First-principles data

crystal; case; method; remark; result
methyl-terminated amorphous SiO2 with residual OH (2.8 Si-CH3 and 1.4 OH per nm²), a model of SiOCH; reaction O-H* + HfI4 → O-HfI3* + HI, at a gas pressure of 10 Pa, in a 1.45 nm² simulation cell; transition-state theory on optB88-vdW//r²SCAN+rVV10; "r2SCAN+rVV10 missed its lab check on sticking probabilities; one patch of a glass that a learned potential made; the slab may have a lower form"; "log10 of the net rate per site in s⁻¹ at 150 °C, ignoring competing reactions 4.0; log10 of the net rate per site in s⁻¹ at 250 °C, ignoring competing reactions 3.8; log10 of the net rate per site in s⁻¹ at 350 °C, ignoring competing reactions 3.3; log10 of the net rate per site in s⁻¹ at 450 °C, ignoring competing reactions 2.7"
amorphous Si3N4 surface with 4.3 NH2 nm⁻² and 4.3 NH nm⁻²; "reaction [C5H7O2]* + Ti(NMe2)4 → NMe2* + [C5H7O2]Ti(NMe2)3 (Ti(NMe2)4 = tetrakis(dimethylamido)titanium) at a full inhibitor layer of acetylacetone (enol) (bound by Hacac + NH2* → C5H7O2* + NH3; 3.4 per nm²), at a gas pressure of 10 Pa, in a 1.16 nm² simulation cell"; transition-state theory on optB88-vdW//r²SCAN+rVV10; "not checked against measurements; from a constrained structure, not a true saddle; its edge-sharing tetrahedra may be unusually reactive; one patch of a glass that a learned potential made; the final products' energy is unknown; the slab has a lower form; with estimated vibrations"; "log10 of the net rate per site in s⁻¹ at 150 °C, ignoring competing reactions -57.6; log10 of the net rate per site in s⁻¹ at 250 °C, ignoring competing reactions -47.4; log10 of the net rate per site in s⁻¹ at 350 °C, ignoring competing reactions -40.4"
bare Ru(0001) slab; "reaction RuCp2 → C10H9Ru* + H* (by C-H scission; RuCp2 = bis(cyclopentadienyl)ruthenium) at a full inhibitor layer of aniline (bound by aniline → C6H6N* + ½ H2; 1.9 per nm²), less one molecule per cell,, at a gas pressure of 10 Pa, in a 1.57 nm² simulation cell"; transition-state theory on rev-vdW-DF2//r²SCAN+rVV10; "not checked against measurements; assumes that the H is carried off; with estimated vibrations"; "log10 of the net rate per site in s⁻¹ at 150 °C, ignoring competing reactions 3.6; log10 of the net rate per site in s⁻¹ at 250 °C, ignoring competing reactions 4.2; log10 of the net rate per site in s⁻¹ at 350 °C, ignoring competing reactions 4.1"
amorphous HfO2 film surface with an areal OH density of 6.7/nm²; "reaction MeSH → SMe* + H* (by S-H scission; MeSH = methanethiol), at a gas pressure of 10 Pa, in a 1.19 nm² simulation cell"; transition-state theory on ωB97M-V//r²SCAN+rVV10; "r2SCAN+rVV10 missed its lab check on sticking probabilities; one patch of a glass that a learned potential made; other bonds change too; the product can fall back, so it assumes a further step that takes 1 s; with estimated vibrations"; "log10 of the net rate per site in s⁻¹ at 150 °C, ignoring competing reactions -4.7; log10 of the net rate per site in s⁻¹ at 250 °C, ignoring competing reactions -6.2; log10 of the net rate per site in s⁻¹ at 350 °C, ignoring competing reactions -7.1; log10 of the net rate per site in s⁻¹ at 450 °C, ignoring competing reactions -7.8"
amorphous Al2O3 with 7.2 OH per nm²; "reaction O-H* + Hf(NMe2)4 → O-Hf(NMe2)3* + HNMe2 (Hf(NMe2)4 = tetrakis(dimethylamido)hafnium) at a full inhibitor layer of ethanol (bound by EtOH + OH* → C2H5O* + H2O; 5.4 per nm²), less one molecule per cell,, 1.11 nm² cell, gas at 10 Pa"; transition-state theory on HSE06-D3(BJ)//r²SCAN+rVV10; "not checked against measurements; from a constrained structure, not a true saddle; one patch of a glass that a learned potential made; the slab has a lower form; with estimated vibrations"; "log10 of the net rate per site in s⁻¹ at 150 °C, ignoring competing reactions -14.2; log10 of the net rate per site in s⁻¹ at 250 °C, ignoring competing reactions -12.5; log10 of the net rate per site in s⁻¹ at 350 °C, ignoring competing reactions -11.4"
bare W(110) slab; "reaction Hf(NMe2)4 → C8H23HfN4* + H* (by C-H scission; Hf(NMe2)4 = tetrakis(dimethylamido)hafnium) at a full inhibitor layer of trichloro(propyl)silane (bound by Si(nPr)Cl3 → SiC3H7* + 3 Cl*; 1.3 per nm²), less one molecule per cell,, at a gas pressure of 10 Pa, in a 1.48 nm² simulation cell"; transition-state theory on r²SCAN+rVV10; "not checked against measurements; the inhibitors move aside, over an unknown barrier; with estimated vibrations"; "log10 of the net rate per site in s⁻¹ at 150 °C, ignoring competing reactions 4.1; log10 of the net rate per site in s⁻¹ at 250 °C, ignoring competing reactions 4.1; log10 of the net rate per site in s⁻¹ at 350 °C, ignoring competing reactions 4.0"
TiN(100) (clean surface); "reaction Hf(NMe2)4 → C8H23HfN4* + H* (by C-H scission, on the surface's metal atoms; Hf(NMe2)4 = tetrakis(dimethylamido)hafnium) at a full inhibitor layer of 3-hexyne (bound by hexyne → C6H9* + ½ H2; 2.8 per nm²), at a gas pressure of 10 Pa, in a 1.78 nm² simulation cell"; transition-state theory on r²SCAN+rVV10; "not checked against measurements; a product has no bond to the surface, and might desorb; assumes that the H is carried off; from a constrained structure, not a true saddle; its electronic state is in doubt; with estimated vibrations"; "log10 of the net rate per site in s⁻¹ at 150 °C, ignoring competing reactions -18.9; log10 of the net rate per site in s⁻¹ at 250 °C, ignoring competing reactions -16.8; log10 of the net rate per site in s⁻¹ at 350 °C, ignoring competing reactions -15.3"